PbHg2MgTe2S2 in C2 / PET-MAD-S 1.6 (machine-learned potential) / volume 31.3 Å3/atom
Ag2MgSiSe2S2 in Pc, #7 / r²SCAN / volume 23.2 Å3/atom
BiLi2Cs in Pmmn, #59 / r²SCAN / volume 33.8 Å3/atom
PtLaP in P-6m2, #187 / HSE / volume 21.0 Å3/atom